DFT results

MACE-MPA-0 (machine-learned potential) predicts that ZnIn$_2$SiO$_6$ (space group P-6m2) has an elastic stiffness constant C$_{44}$ of 46.16 GPa. PET-OMat-S (machine-learned potential) gives HfZrSe$_4$ (space group I-4m2) a mean atomic volume of 27 Å³/atom.